Relaxed structures from a DFT study of interstitial O at the Ga core of the Lomer edge dislocation in GaAs (F-43m)

They can include metastable forms and reference structures, such as a clean host or a free molecule. Learned potentials proposed many of the starting structures, and made any amorphous part.

The defect in the dipole's cell (As280Ga280O, charge +1, net moment 0.5 μB), relaxed in r2SCAN:
561
Lattice="19.9079 -20.1493 -2.0116 19.9108 20.1493 1.9971 0 0 16.0337" pbc="T T T"
Ga 19.925 -18.006 -0.008
As 22.013 -16.567 -0.01
As 18.059 -16.506 -0.009
Ga 24.436 -12.286 -0.011
Ga 20.443 -12.247 -0.01
Ga 16.549 -12.134 -0.008
Ga 12.634 -11.969 -0.005
As 26.518 -10.889 -0.011
As 22.458 -10.813 -0.011
As 10.618 -10.663 -0.004
As 14.641 -10.669 -0.007
As 18.535 -10.747 -0.008
Ga 8.625 -6.667 -0.001
Ga 12.602 -6.665 -0.006
Ga 16.503 -6.552 -0.007
Ga 20.376 -6.473 -0.009
Ga 24.384 -6.469 -0.01
Ga 28.471 -6.38 -0.011
Ga 32.579 -6.379 -0.012
As 10.614 -5.358 -0.003
As 6.717 -5.221 -0.001
As 14.505 -5.211 -0.004
As 18.364 -5.032 -0.008
As 22.326 -5.026 -0.009
As 26.362 -4.975 -0.01
As 34.687 -4.975 -0.012
As 30.525 -4.855 -0.011
Ga 9.368 -1.232 -0.001
Ga 11.81 -1.213 0.006
Ga 5.478 -0.872 -0.03
Ga 15.688 -0.819 -0.01
Ga 1.508 -0.749 -0.001
Ga 19.707 -0.742 -0.008
Ga 23.74 -0.697 -0.009
Ga 37.305 -0.699 -0.014
Ga 27.826 -0.618 -0.01
Ga 33.224 -0.619 -0.013
As 19.53 -19.405 1.997
Ga 18.289 -15.092 1.995
Ga 22.254 -15.144 1.993
As 20.327 -13.669 1.994
As 24.348 -13.742 1.992
As 16.477 -13.51 1.997
Ga 18.536 -9.353 1.996
Ga 22.46 -9.367 1.994
Ga 26.505 -9.397 1.993
Ga 10.617 -9.321 2.001
Ga 14.633 -9.323 1.997
As 8.606 -8.008 2.003
As 12.627 -8.007 1.998
As 16.582 -7.923 1.996
As 20.478 -7.896 1.995
As 24.47 -7.93 1.994
As 28.514 -7.877 1.994
Ga 10.607 -4.027 2
Ga 6.822 -3.86 2.004
Ga 14.382 -3.845 1.997
Ga 18.168 -3.62 1.996
Ga 22.14 -3.595 1.995
Ga 26.227 -3.519 1.994
Ga 34.82 -3.52 1.992
Ga 30.525 -3.361 1.993
As 8.777 -2.518 1.998
As 12.426 -2.501 2.002
As 5.079 -2.233 2.002
As 16.118 -2.207 1.998
As 20.059 -2.146 1.997
As 24.067 -2.116 1.996
As 36.976 -2.118 1.99
As 28.227 -2.021 1.994
As 32.82 -2.021 1.992
Ga 7.928 1.733 2
Ga 13.21 1.942 2
Ga 4.005 2.086 2.002
O 9.748 2.078 2.002
Ga 17.244 2.099 1.998
Ga 21.222 2.146 1.997
Ga 25.145 2.208 1.997
Ga 35.913 2.209 1.99
Ga 28.798 2.687 1.994
Ga 32.259 2.687 1.993
As 10.995 3.319 2
As 6.177 3.457 2
As 15.105 3.494 2.001
As 19.144 3.591 1.999
As 23.09 3.643 1.998
As 26.778 3.941 1.995
As 34.279 3.942 1.991
As 30.529 4.286 1.993
Ga 8.61 7.715 2.001
Ga 12.651 7.739 2
Ga 16.719 7.868 2
Ga 20.707 7.901 1.999
Ga 24.599 8.014 1.997
Ga 28.514 8.18 1.995
As 10.623 9.243 2
As 14.644 9.274 2
As 18.694 9.338 2
As 22.612 9.4 1.998
As 26.507 9.48 1.997
Ga 24.631 13.588 1.997
Ga 16.757 13.681 1.999
Ga 20.758 13.668 1.998
As 18.812 15.121 1.998
As 22.767 15.104 1.995
Ga 19.937 -18.004 4
As 22.031 -16.565 3.998
As 18.066 -16.507 4
Ga 24.433 -12.286 3.997
Ga 20.442 -12.246 3.999
Ga 16.548 -12.134 4.001
Ga 12.634 -11.969 4.003
As 26.513 -10.887 3.998
As 22.456 -10.812 3.997
As 10.618 -10.663 4.005
As 14.641 -10.668 4.001
As 18.534 -10.747 4
Ga 8.625 -6.667 4.007
Ga 12.602 -6.665 4.001
Ga 16.503 -6.552 3.999
Ga 20.376 -6.473 3.999
Ga 24.384 -6.469 3.998
Ga 28.471 -6.38 3.998
Ga 32.579 -6.379 3.998
As 10.614 -5.358 4.004
As 6.717 -5.221 4.007
As 14.505 -5.211 4
As 18.364 -5.032 4
As 22.326 -5.026 4
As 26.361 -4.975 3.998
As 34.686 -4.975 3.997
As 30.524 -4.855 3.998
Ga 9.368 -1.232 4.001
Ga 11.81 -1.213 3.995
Ga 5.478 -0.872 4.035
Ga 15.688 -0.819 4.005
Ga 1.508 -0.749 4.008
Ga 19.706 -0.742 4.002
Ga 23.74 -0.697 4.001
Ga 37.305 -0.698 3.995
Ga 27.826 -0.618 3.999
Ga 33.224 -0.618 3.996
As 7.627 0.445 4.047
As 13.501 0.526 4.002
As 3.635 0.681 4.008
As 17.573 0.692 4.005
As 21.601 0.746 4.003
As 25.632 0.821 4.001
As 35.417 0.822 3.994
As 29.284 1.35 3.998
As 31.769 1.351 3.997
Ga 6.399 4.897 4.005
Ga 14.87 4.917 4.016
Ga 18.903 5.009 4.005
Ga 22.862 5.056 4.003
Ga 26.686 5.312 4
Ga 34.374 5.313 3.996
Ga 30.53 5.585 3.998
As 8.589 6.207 4.005
As 12.705 6.253 4.022
As 16.82 6.422 4.01
As 20.827 6.481 4.005
As 24.673 6.639 4.002
As 28.521 6.846 3.999
As 32.538 6.847 3.996
Ga 10.62 10.747 4.007
Ga 14.645 10.762 4.007
Ga 18.684 10.782 4.005
Ga 22.606 10.792 4.003
Ga 26.511 10.824 4.001
As 16.677 12.223 4.005
As 20.664 12.248 4.003
As 24.559 12.221 4.002
As 12.63 12.274 4.005
Ga 22.952 16.511 4.001
Ga 18.993 16.551 4.002
As 21.069 17.995 4.001
Ga 10.684 4.71 4.079
As 19.543 -19.403 6.005
Ga 18.289 -15.092 6.004
Ga 22.254 -15.142 6.003
As 20.326 -13.669 6.003
As 24.344 -13.74 6.001
As 16.476 -13.511 6.005
Ga 18.535 -9.353 6.003
Ga 22.46 -9.367 6.002
Ga 26.503 -9.396 6.003
Ga 10.617 -9.321 6.009
Ga 14.633 -9.323 6.005
As 8.607 -8.008 6.011
As 12.627 -8.006 6.006
As 16.582 -7.922 6.004
As 20.477 -7.896 6.003
As 24.468 -7.93 6.002
As 28.513 -7.877 6.002
Ga 10.614 -4.026 6.008
Ga 6.832 -3.865 6.014
Ga 14.384 -3.848 6.002
Ga 18.169 -3.622 6.005
Ga 22.14 -3.595 6.004
Ga 26.227 -3.519 6.003
Ga 34.821 -3.519 6.001
Ga 30.525 -3.36 6.002
As 8.784 -2.52 6.007
As 12.434 -2.498 5.999
As 5.081 -2.245 6.033
As 16.12 -2.21 6.007
As 20.059 -2.146 6.006
As 24.067 -2.116 6.005
As 36.978 -2.116 6
As 28.227 -2.021 6.003
As 32.821 -2.02 6.001
Ga 8.136 1.885 5.999
Ga 13.054 1.91 6.004
Ga 4.032 2.088 6.008
Ga 17.19 2.097 6.007
Ga 21.202 2.147 6.006
Ga 25.137 2.209 6.005
Ga 35.917 2.21 5.998
Ga 28.795 2.687 6.002
Ga 32.26 2.688 6.001
As 10.61 3.091 6.003
As 6.219 3.461 6.01
As 15.003 3.463 6.012
As 19.108 3.584 6.009
As 23.076 3.641 6.007
As 26.774 3.94 6.004
As 34.281 3.941 6
As 30.527 4.285 6.002
Ga 8.601 7.715 6.01
Ga 12.655 7.743 6.027
Ga 16.718 7.871 6.015
Ga 20.706 7.902 6.009
Ga 24.598 8.014 6.006
Ga 28.514 8.18 6.004
As 10.62 9.241 6.01
As 14.645 9.279 6.017
As 18.693 9.34 6.012
As 22.612 9.401 6.007
As 26.507 9.48 6.006
Ga 24.631 13.588 6.007
Ga 16.757 13.682 6.01
Ga 20.758 13.669 6.008
As 18.812 15.121 6.008
As 22.767 15.104 6.008
Ga 19.942 -18.003 8.009
As 22.037 -16.566 8.007
As 18.069 -16.507 8.008
Ga 24.432 -12.286 8.006
Ga 20.441 -12.246 8.007
Ga 16.548 -12.134 8.009
Ga 12.634 -11.969 8.011
As 26.512 -10.888 8.006
As 22.455 -10.812 8.006
As 10.618 -10.663 8.013
As 14.64 -10.668 8.009
As 18.533 -10.746 8.008
Ga 8.629 -6.667 8.016
Ga 12.604 -6.666 8.01
Ga 16.504 -6.553 8.007
Ga 20.377 -6.474 8.008
Ga 24.384 -6.469 8.007
Ga 28.47 -6.379 8.006
Ga 32.578 -6.378 8.006
As 10.618 -5.357 8.012
As 6.72 -5.225 8.017
As 14.507 -5.212 8.008
As 18.365 -5.032 8.009
As 22.326 -5.026 8.008
As 26.361 -4.975 8.007
As 34.687 -4.974 8.005
As 30.524 -4.854 8.006
Ga 9.391 -1.244 8.01
Ga 11.827 -1.236 8.011
Ga 5.534 -0.83 8.017
Ga 15.682 -0.819 8.01
Ga 1.525 -0.746 8.016
Ga 19.701 -0.741 8.01
Ga 23.737 -0.697 8.009
Ga 37.313 -0.697 8.003
Ga 27.825 -0.618 8.007
Ga 33.227 -0.618 8.005
As 7.735 0.517 8.015
As 13.484 0.527 8.012
As 3.662 0.69 8.016
As 17.563 0.695 8.012
As 21.595 0.748 8.01
As 25.629 0.821 8.009
As 35.423 0.823 8.003
As 29.284 1.35 8.006
As 31.77 1.351 8.005
Ga 10.612 4.623 8.009
Ga 6.399 4.906 8.014
Ga 14.831 4.909 8.014
Ga 18.887 5.008 8.012
Ga 22.855 5.056 8.011
Ga 26.683 5.312 8.008
Ga 34.373 5.313 8.004
Ga 30.529 5.585 8.006
As 8.58 6.206 8.012
As 12.651 6.209 8.011
As 16.797 6.409 8.014
As 20.817 6.477 8.012
As 24.669 6.637 8.01
As 28.519 6.845 8.007
As 32.537 6.846 8.004
Ga 10.617 10.746 8.014
Ga 14.645 10.763 8.02
Ga 18.683 10.782 8.016
Ga 22.606 10.792 8.012
Ga 26.512 10.824 8.01
As 16.677 12.224 8.016
As 20.664 12.248 8.013
As 24.559 12.22 8.01
As 12.628 12.273 8.014
Ga 22.949 16.505 8.019
Ga 18.996 16.553 8.011
As 21.074 17.997 8.011
As 19.543 -19.403 10.013
Ga 18.289 -15.091 10.012
Ga 22.254 -15.142 10.011
As 20.326 -13.669 10.011
As 24.344 -13.74 10.01
As 16.476 -13.51 10.013
Ga 18.535 -9.353 10.012
Ga 22.46 -9.367 10.011
Ga 26.503 -9.397 10.01
Ga 10.619 -9.322 10.017
Ga 14.634 -9.324 10.013
As 8.609 -8.009 10.02
As 12.629 -8.008 10.015
As 16.582 -7.921 10.013
As 20.477 -7.897 10.012
As 24.469 -7.93 10.011
As 28.513 -7.878 10.01
Ga 10.613 -4.027 10.017
Ga 6.835 -3.864 10.02
Ga 14.389 -3.855 10.014
Ga 18.168 -3.621 10.013
Ga 22.139 -3.595 10.012
Ga 26.227 -3.519 10.011
Ga 34.823 -3.519 10.009
Ga 30.525 -3.36 10.01
As 8.784 -2.516 10.015
As 12.438 -2.508 10.018
As 5.106 -2.221 10.019
As 16.117 -2.209 10.015
As 20.057 -2.145 10.014
As 24.066 -2.115 10.013
As 36.982 -2.116 10.007
As 28.227 -2.02 10.011
As 32.823 -2.02 10.009
Ga 8.178 1.903 10.017
Ga 13.047 1.907 10.017
Ga 4.045 2.095 10.019
Ga 17.182 2.099 10.015
Ga 21.197 2.148 10.014
Ga 25.135 2.209 10.013
Ga 35.919 2.21 10.007
Ga 28.795 2.687 10.011
Ga 32.26 2.688 10.009
As 10.615 3.1 10.017
As 6.235 3.461 10.017
As 14.993 3.463 10.018
As 19.102 3.584 10.016
As 23.074 3.641 10.015
As 26.773 3.94 10.012
As 34.281 3.941 10.008
As 30.527 4.285 10.01
Ga 8.601 7.713 10.017
Ga 12.632 7.713 10.017
Ga 16.708 7.864 10.017
Ga 20.701 7.9 10.016
Ga 24.596 8.013 10.014
Ga 28.513 8.179 10.011
As 10.616 9.238 10.017
As 14.629 9.263 10.017
As 18.686 9.333 10.016
As 22.609 9.398 10.015
As 26.506 9.478 10.014
Ga 24.634 13.586 10.015
Ga 16.76 13.685 10.017
Ga 20.759 13.668 10.018
As 18.815 15.124 10.016
As 22.769 15.102 10.021
Ga 19.937 -18.004 12.018
As 22.031 -16.565 12.015
As 18.066 -16.507 12.016
Ga 24.433 -12.286 12.015
Ga 20.441 -12.246 12.015
Ga 16.549 -12.134 12.017
Ga 12.634 -11.969 12.02
As 26.513 -10.887 12.014
As 22.456 -10.812 12.015
As 10.619 -10.663 12.022
As 14.641 -10.668 12.018
As 18.534 -10.746 12.017
Ga 8.629 -6.668 12.024
Ga 12.604 -6.666 12.018
Ga 16.504 -6.553 12.019
Ga 20.377 -6.474 12.016
Ga 24.385 -6.47 12.015
Ga 28.471 -6.38 12.014
Ga 32.579 -6.379 12.012
As 10.618 -5.358 12.022
As 6.719 -5.225 12.022
As 14.507 -5.212 12.022
As 18.365 -5.033 12.017
As 22.326 -5.026 12.016
As 26.361 -4.975 12.015
As 34.687 -4.975 12.012
As 30.525 -4.855 12.014
Ga 9.391 -1.244 12.022
Ga 11.827 -1.237 12.024
Ga 5.534 -0.83 12.021
Ga 15.683 -0.819 12.019
Ga 1.525 -0.746 12.025
Ga 19.701 -0.741 12.018
Ga 23.737 -0.697 12.017
Ga 37.313 -0.697 12.011
Ga 27.825 -0.618 12.015
Ga 33.227 -0.618 12.013
As 7.735 0.517 12.017
As 13.484 0.527 12.024
As 3.662 0.69 12.023
As 17.563 0.696 12.019
As 21.595 0.748 12.018
As 25.629 0.821 12.017
As 35.423 0.823 12.011
As 29.284 1.35 12.015
As 31.77 1.351 12.014
Ga 10.612 4.623 12.026
Ga 6.399 4.906 12.02
Ga 14.831 4.909 12.021
Ga 18.887 5.008 12.02
Ga 22.855 5.056 12.019
Ga 26.683 5.312 12.016
Ga 34.373 5.314 12.012
Ga 30.529 5.585 12.014
As 8.58 6.206 12.022
As 12.651 6.209 12.023
As 16.797 6.409 12.021
As 20.817 6.477 12.02
As 24.669 6.637 12.018
As 28.519 6.846 12.016
As 32.537 6.847 12.013
Ga 10.617 10.745 12.02
Ga 14.644 10.763 12.014
Ga 18.681 10.78 12.018
Ga 22.606 10.79 12.018
Ga 26.513 10.823 12.018
As 16.677 12.223 12.017
As 20.662 12.244 12.018
As 24.56 12.218 12.018
As 12.628 12.273 12.02
Ga 22.965 16.52 12.019
Ga 19.001 16.554 12.02
As 21.081 18 12.018
As 19.529 -19.405 14.02
Ga 18.289 -15.092 14.021
Ga 22.253 -15.144 14.021
As 20.327 -13.669 14.019
As 24.348 -13.741 14.019
As 16.477 -13.51 14.022
Ga 18.536 -9.353 14.021
Ga 22.46 -9.367 14.019
Ga 26.505 -9.397 14.019
Ga 10.617 -9.321 14.026
Ga 14.633 -9.323 14.022
As 8.607 -8.008 14.028
As 12.628 -8.007 14.023
As 16.582 -7.922 14.023
As 20.478 -7.896 14.021
As 24.47 -7.93 14.019
As 28.514 -7.878 14.018
Ga 10.614 -4.026 14.027
Ga 6.832 -3.865 14.027
Ga 14.384 -3.848 14.026
Ga 18.17 -3.622 14.021
Ga 22.14 -3.595 14.02
Ga 26.228 -3.52 14.019
Ga 34.821 -3.52 14.017
Ga 30.525 -3.361 14.018
As 8.784 -2.52 14.023
As 12.433 -2.499 14.037
As 5.08 -2.245 14.005
As 16.12 -2.21 14.022
As 20.059 -2.146 14.021
As 24.067 -2.116 14.02
As 36.978 -2.117 14.015
As 28.228 -2.021 14.019
As 32.821 -2.021 14.017
Ga 8.136 1.885 14.034
Ga 13.054 1.91 14.03
Ga 4.031 2.088 14.031
Ga 17.191 2.097 14.023
Ga 21.202 2.147 14.022
Ga 25.137 2.209 14.022
Ga 35.917 2.21 14.015
Ga 28.795 2.687 14.019
Ga 32.26 2.688 14.018
As 10.61 3.091 14.031
As 6.219 3.461 14.024
As 15.003 3.463 14.024
As 19.108 3.584 14.024
As 23.076 3.641 14.023
As 26.774 3.94 14.02
As 34.28 3.941 14.016
As 30.527 4.285 14.019
Ga 8.6 7.715 14.025
Ga 12.654 7.743 14.007
Ga 16.717 7.87 14.019
Ga 20.706 7.901 14.023
Ga 24.599 8.014 14.022
Ga 28.514 8.179 14.02
As 10.619 9.241 14.024
As 14.644 9.278 14.017
As 18.693 9.338 14.023
As 22.612 9.399 14.023
As 26.507 9.479 14.022
Ga 24.633 13.586 14.022
Ga 16.758 13.681 14.023
Ga 20.757 13.666 14.02
As 18.813 15.121 14.022
As 22.767 15.1 14.015
As 7.627 0.444 15.985
As 13.501 0.526 16.033
As 3.635 0.681 16.03
As 17.574 0.692 16.026
As 21.601 0.746 16.025
As 25.633 0.821 16.025
As 35.417 0.822 16.019
As 29.284 1.35 16.023
As 31.769 1.351 16.022
Ga 10.683 4.709 15.955
Ga 6.399 4.897 16.03
Ga 14.869 4.917 16.019
Ga 18.903 5.009 16.027
Ga 22.862 5.056 16.027
Ga 26.686 5.312 16.024
Ga 34.374 5.313 16.021
Ga 30.53 5.585 16.023
As 8.589 6.207 16.029
As 12.704 6.253 16.012
As 16.82 6.421 16.025
As 20.827 6.481 16.027
As 24.673 6.638 16.026
As 28.522 6.846 16.024
As 32.538 6.847 16.021
Ga 10.62 10.747 16.028
Ga 14.645 10.761 16.026
Ga 18.684 10.781 16.028
Ga 22.606 10.791 16.027
Ga 26.512 10.824 16.026
As 16.677 12.222 16.028
As 20.664 12.248 16.026
As 24.559 12.22 16.027
As 12.63 12.274 16.029
Ga 22.949 16.505 16.017
Ga 18.995 16.551 16.026
As 21.073 17.996 16.024
